First-principles data

Si dangling bond, Si_3 backbonds, near the SiO2/Si0.75Ge0.25(001) interface with Si0.75Ge0.25 pseudomorphic to Si, 0.8 Å into the Si0.75Ge0.25 from interface 2, total charge 0, reaction: Si-H → bare Si + H in a nearby bond by r2SCAN (remark: one path at one site in one model; the products have a lower arrangement; only H's modes are counted; the same calculation in HSE06 missed its lab check) -> zero-point correction to the forward barrier (with hydrogen) -0.068 eV, zero-point correction to the forward barrier (with deuterium) -0.048 eV, zero-point correction to the reverse barrier (with hydrogen) -0.055 eV, zero-point correction to the reverse barrier (with deuterium) -0.039 eV, zero-point correction to the reaction energy (with hydrogen) -0.013 eV, zero-point correction to the reaction energy (with deuterium) -0.009 eV
Ga dangling bond backed by two As atoms and one O atom near the Al2O3 interface with the cation-terminated (001) face of In0.5Ga0.5As, 0.5 Å into the In0.5Ga0.5As from interface 2, the lower cation-terminated (001) face of In0.5Ga0.5As against Al2O3, total charge 0, reaction: Ga• + H2O → Ga-OH + H by r2SCAN (remark: one path at one site in one model; the released atom ends up bonded, not free; the reactants have a lower arrangement; the products have a lower arrangement; only H's modes are counted; not checked against measurements) -> zero-point correction to the forward barrier (with hydrogen) -0.229 eV, zero-point correction to the forward barrier (with deuterium) -0.162 eV, zero-point correction to the reverse barrier (with hydrogen) -0.060 eV, zero-point correction to the reverse barrier (with deuterium) -0.042 eV, zero-point correction to the reaction energy (with hydrogen) -0.170 eV, zero-point correction to the reaction energy (with deuterium) -0.120 eV
threefold-coordinated Si atom (O_3≡Si•) near the interface of SiO2 on polar 4H-SiC faces, 4.6 Å into the amorphous SiO2 from interface 1, the Si face, (0001), of 4H-SiC against SiO2, total charge 0, reaction: Si-H + H′2 → Si-H′ + HH′ by r2SCAN (remark: one path at one site in one model; only H's modes are counted; the same calculation in HSE06 missed its lab check) -> zero-point correction to the forward barrier (with hydrogen) 0.055 eV, zero-point correction to the forward barrier (with deuterium) 0.039 eV, zero-point correction to the reverse barrier (with hydrogen) 0.062 eV, zero-point correction to the reverse barrier (with deuterium) 0.044 eV, zero-point correction to the reaction energy (with hydrogen) -0.007 eV, zero-point correction to the reaction energy (with deuterium) -0.005 eV
Si2=N• dangling bond near the Si2N2O/Si(001) interface, 0.9 Å into the amorphous Si2N2O from interface 1, total charge +1, reaction: N-H + H in a bond of the channel → bare N + H2 by r2SCAN (remark: one path at one site in one model; a route with other bond changes is lower; an end point may not be fully relaxed; more than one step, with one saddle converged; only H's modes are counted; not checked against measurements) -> zero-point correction to the forward barrier (with hydrogen) -0.165 eV, zero-point correction to the forward barrier (with deuterium) -0.117 eV, zero-point correction to the reverse barrier (with hydrogen) -0.033 eV, zero-point correction to the reverse barrier (with deuterium) -0.023 eV, zero-point correction to the reaction energy (with hydrogen) -0.132 eV, zero-point correction to the reaction energy (with deuterium) -0.093 eV
Si dangling bond backed by two O and one Si near the SiO2/Si(110) interface, 1.4 Å into the amorphous SiO2 from interface 1, total charge 0, reaction: Si-H → H in one of that atom's back bonds by r2SCAN (remark: one path at one site in one model; the bonds that change differ from those named; a lower spin state wasn't relaxed; only H's modes are counted; the same calculation in HSE06 missed its lab check) -> zero-point correction to the forward barrier (with hydrogen) -0.058 eV, zero-point correction to the forward barrier (with deuterium) -0.041 eV, zero-point correction to the reverse barrier (with hydrogen) -0.036 eV, zero-point correction to the reverse barrier (with deuterium) -0.025 eV, zero-point correction to the reaction energy (with hydrogen) -0.022 eV, zero-point correction to the reaction energy (with deuterium) -0.015 eV
O-vacancy defect near the interface of an amorphous HfO2 film on amorphous Al2O3, 1.9 Å into the amorphous HfO2 from interface 1, total charge +2, reaction: H in the O vacancy + H on a nearby anion → the vacancy + H2 by r2SCAN (remark: one path at one site in one model; the reactants have a lower arrangement; only H's modes are counted; not checked against measurements) -> zero-point correction to the forward barrier (with hydrogen) -0.125 eV, zero-point correction to the forward barrier (with deuterium) -0.089 eV, zero-point correction to the reverse barrier (with hydrogen) -0.049 eV, zero-point correction to the reverse barrier (with deuterium) -0.035 eV, zero-point correction to the reaction energy (with hydrogen) -0.076 eV, zero-point correction to the reaction energy (with deuterium) -0.054 eV
host Al-O bond close to the interface of an amorphous Al2O3 film on amorphous InGaZnO4, 0.1 Å into the amorphous InGaZnO4 from interface 1, total charge 0, reaction: Al-O + H2 → Al-H + H-O by r2SCAN (remark: one path at one site in one model; the bonds that change differ from those named; a doubtful saddle; no saddle lies above both ends; only H's modes are counted; not checked against measurements) -> zero-point correction to the forward barrier (with hydrogen) 0.117 eV, zero-point correction to the forward barrier (with deuterium) 0.083 eV, zero-point correction to the reverse barrier (with hydrogen) 0.000 eV, zero-point correction to the reverse barrier (with deuterium) 0.000 eV, zero-point correction to the reaction energy (with hydrogen) 0.117 eV, zero-point correction to the reaction energy (with deuterium) 0.083 eV
host Hf-O bond close to the interface of an amorphous HfO2 film on amorphous InGaZn4O7, 1.7 Å into the amorphous HfO2 from interface 2, total charge 0, reaction: among the atoms of Hf-O + HF, a step that breaks In-F, Zn-F, Hf-O, Hf-O and O-H and forms Zn-O, O-H, Hf-F and Hf-F by r2SCAN (remark: one path at one site in one model; a more direct path may be much lower; may include a change elsewhere in the stack; only H's modes are counted, with one too many at the saddle; not checked against measurements) -> zero-point correction to the forward barrier (with hydrogen) 0.001 eV, zero-point correction to the forward barrier (with deuterium) 0.001 eV, zero-point correction to the reverse barrier (with hydrogen) -0.006 eV, zero-point correction to the reverse barrier (with deuterium) -0.004 eV, zero-point correction to the reaction energy (with hydrogen) 0.008 eV, zero-point correction to the reaction energy (with deuterium) 0.006 eV
a Si dangling bond (backed by three N) near the interface of Si3N4 on the polar faces of GaN, 5.1 Å into the amorphous Si3N4 from interface 2, the N face, (000-1), of GaN against Si3N4, total charge 0, reaction: Si-H + HF → Si-F + H2 by r2SCAN (remark: one path at one site in one model; only H's modes are counted; not checked against measurements) -> zero-point correction to the forward barrier (with hydrogen) -0.126 eV, zero-point correction to the forward barrier (with deuterium) -0.089 eV, zero-point correction to the reverse barrier (with hydrogen) -0.092 eV, zero-point correction to the reverse barrier (with deuterium) -0.065 eV, zero-point correction to the reaction energy (with hydrogen) -0.034 eV, zero-point correction to the reaction energy (with deuterium) -0.024 eV
near-interface oxygen vacancy in the a-Al2O3/ZnO(11-20) stack, 5.3 Å into the amorphous Al2O3 from interface 1, total charge +1, reaction: H in the O vacancy → the vacancy + H on a nearby anion by r2SCAN (remark: one path at one site in one model; the products have a lower arrangement; only H's modes are counted; not checked against measurements) -> zero-point correction to the forward barrier (with hydrogen) -0.039 eV, zero-point correction to the forward barrier (with deuterium) -0.027 eV, zero-point correction to the reverse barrier (with hydrogen) -0.145 eV, zero-point correction to the reverse barrier (with deuterium) -0.102 eV, zero-point correction to the reaction energy (with hydrogen) 0.106 eV, zero-point correction to the reaction energy (with deuterium) 0.075 eV
an N dangling bond (backed by two Si and one Al) near the interface of Si3N4 on the polar faces of Al0.25Ga0.75N, 1.2 Å into the amorphous Si3N4 from interface 1, the metal face, (0001), of Al0.25Ga0.75N against Si3N4, total charge 0, reaction: N• + H2 → N-H + H by r2SCAN (remark: one path at one site in one model; the released atom ends up bonded, not free; an end point may not be fully relaxed; the start is hardly a minimum; only H's modes are counted, with one too many at the saddle; not checked against measurements) -> zero-point correction to the forward barrier (with hydrogen) -0.026 eV, zero-point correction to the forward barrier (with deuterium) -0.018 eV, zero-point correction to the reverse barrier (with hydrogen) -0.102 eV, zero-point correction to the reverse barrier (with deuterium) -0.072 eV, zero-point correction to the reaction energy (with hydrogen) 0.076 eV, zero-point correction to the reaction energy (with deuterium) 0.054 eV
an O vacancy near the interface of amorphous SiO2 on amorphous InGaZnO4, 0.3 Å into the amorphous SiO2 from interface 1, total charge 0, reaction: the O vacancy + H2 → 2 H on its cations by r2SCAN (remark: one path at one site in one model; may include a change elsewhere in the stack; only H's modes are counted; not checked against measurements) -> zero-point correction to the forward barrier (with hydrogen) -0.058 eV, zero-point correction to the forward barrier (with deuterium) -0.041 eV, zero-point correction to the reverse barrier (with hydrogen) -0.073 eV, zero-point correction to the reverse barrier (with deuterium) -0.052 eV, zero-point correction to the reaction energy (with hydrogen) 0.015 eV, zero-point correction to the reaction energy (with deuterium) 0.011 eV
silicon dangling bond backed by two Si and one Ge near the interface of HfO2/SiO2 on Si0.75Ge0.25(001) biaxially strained to Si, 0.4 Å into the Si0.75Ge0.25 from interface 1, the upper (001) face of Si0.75Ge0.25 against SiO2, total charge +1, reaction: Si-H + H on an anion → bare Si + H2 by r2SCAN (remark: one path at one site in one model; the reactants have a lower arrangement; only H's modes are counted; the same calculation in HSE06 missed its lab check) -> zero-point correction to the forward barrier (with hydrogen) -0.161 eV, zero-point correction to the forward barrier (with deuterium) -0.114 eV, zero-point correction to the reverse barrier (with hydrogen) 0.018 eV, zero-point correction to the reverse barrier (with deuterium) 0.013 eV, zero-point correction to the reaction energy (with hydrogen) -0.179 eV, zero-point correction to the reaction energy (with deuterium) -0.127 eV